Simulation summary

Boltzmann equation in r2SCAN gives Zn2TeSe in No. 122 a share of the lattice thermal conductivity that is tunnelling between modes at 300 K by the Boltzmann equation in r2SCAN of 1.83 %, a ratio of the best direction's lattice thermal conductivity to the worst's at 300 K by the Boltzmann equation in r2SCAN of 1.01, a lattice thermal conductivity in its worst direction at 300 K by the Boltzmann equation in r2SCAN of 11.01 W/(m K), a mean width of the phonons, as a share of their frequency, at 300 K by the Boltzmann equation in r2SCAN of 0.91 % and a mean lattice thermal conductivity at 300 K by the Boltzmann equation in r2SCAN of 11.10 W/(m K). Boltzmann equation in r2SCAN+rVV10 gives Cu2BeSiTe4 in No. 121 a share of the lattice thermal conductivity that is tunnelling between modes at 300 K by the Boltzmann equation in r2SCAN of 1.00 %, a ratio of the best direction's lattice thermal conductivity to the worst's at 300 K by the Boltzmann equation in r2SCAN of 1.29, a lattice thermal conductivity in its worst direction at 300 K by the Boltzmann equation in r2SCAN of 12.27 W/(m K), a mean width of the phonons, as a share of their frequency, at 300 K by the Boltzmann equation in r2SCAN of 0.90 % and a mean lattice thermal conductivity at 300 K by the Boltzmann equation in r2SCAN of 14.64 W/(m K). Boltzmann equation in r2SCAN predicts that InSiO3 in No. 162 has a share of the lattice thermal conductivity that is tunnelling between modes at 300 K by the Boltzmann equation in r2SCAN of 1.00 %, a ratio of the best direction's lattice thermal conductivity to the worst's at 300 K by the Boltzmann equation in r2SCAN of 1.52, a lattice thermal conductivity in its worst direction at 300 K by the Boltzmann equation in r2SCAN of 19.07 W/(m K), a mean width of the phonons, as a share of their frequency, in r2SCAN at 300 K of 0.9 % and a mean lattice thermal conductivity in r2SCAN at 300 K of 25.63 W/(m K). Boltzmann equation in r2SCAN+rVV10 gives chalcopyrite cadmium germanium diarsenide a share of the lattice thermal conductivity that is tunnelling between modes at 300 K by the Boltzmann equation in r2SCAN of 1.70 %, a ratio of the best direction's lattice thermal conductivity to the worst's at 300 K by the Boltzmann equation in r2SCAN of 1.00, a lattice thermal conductivity in its worst direction at 300 K by the Boltzmann equation in r2SCAN of 7.04 W/(m K), a mean width of the phonons, as a share of their frequency, at 300 K by the Boltzmann equation in r2SCAN of 1.33 % and a mean lattice thermal conductivity in r2SCAN with dispersion forces at 300 K of 7.05 W/(m K). Experiment gives CdGeAs2 (I-42d) a thermal conductivity of 4.8 W/(m K) (chalcopyrite, 300 K). Boltzmann equation in r2SCAN predicts that hexagonal YGaO3 in No. 185 has a share of the lattice thermal conductivity that is tunnelling between modes at 300 K by the Boltzmann equation in r2SCAN of 6.83 %, a ratio of the best direction's lattice thermal conductivity to the worst's at 300 K by the Boltzmann equation in r2SCAN of 1.54, a lattice thermal conductivity in its worst direction at 300 K by the Boltzmann equation in r2SCAN of 9.55 W/(m K), a mean width of the phonons, as a share of their frequency, at 300 K by the Boltzmann equation in r2SCAN of 2.78 % and a mean lattice thermal conductivity at 300 K by the Boltzmann equation in r2SCAN of 11.27 W/(m K). Boltzmann equation in r2SCAN+rVV10 gives Ge3SiTe4 in No. 160 a share of the lattice thermal conductivity that is tunnelling between modes at 300 K by the Boltzmann equation in r2SCAN of 5.17 %, a ratio of the lattice thermal conductivity in r2SCAN with dispersion forces at 300 K in the best direction to that in the worst of 1.45, a lattice thermal conductivity in r2SCAN with dispersion forces at 300 K in the worst direction of 2.76 W/(m K), a mean width of the phonons, as a share of their frequency, in r2SCAN with dispersion forces at 300 K of 1.6 % and a mean lattice thermal conductivity at 300 K by the Boltzmann equation in r2SCAN of 3.58 W/(m K). Boltzmann equation in r2SCAN+rVV10 gives ZnInAsTe in R3m a share of the lattice thermal conductivity that is tunnelling between modes at 300 K by the Boltzmann equation in r2SCAN of 0.57 %, a ratio of the best direction's lattice thermal conductivity to the worst's at 300 K by the Boltzmann equation in r2SCAN of 1.25, a lattice thermal conductivity in its worst direction at 300 K by the Boltzmann equation in r2SCAN of 10.54 W/(m K), a mean width of the phonons, as a share of their frequency, at 300 K by the Boltzmann equation in r2SCAN of 1.57 % and a mean lattice thermal conductivity at 300 K by the Boltzmann equation in r2SCAN of 12.32 W/(m K). Boltzmann equation in r2SCAN gives MgBeTe2 in No. 122 a share of the lattice thermal conductivity that is tunnelling between modes at 300 K by the Boltzmann equation in r2SCAN of 0.71 %, a ratio of the best direction's lattice thermal conductivity to the worst's at 300 K by the Boltzmann equation in r2SCAN of 1.15, a lattice thermal conductivity in its worst direction at 300 K by the Boltzmann equation in r2SCAN of 14.61 W/(m K), a mean width of the phonons, as a share of their frequency, at 300 K by the Boltzmann equation in r2SCAN of 0.50 %, a mean lattice thermal conductivity at 300 K by the Boltzmann equation in r2SCAN of 16.02 W/(m K) and a mean lattice thermal conductivity in r2SCAN at 300 K in grains of 20 nm of 3.09 W/(m K).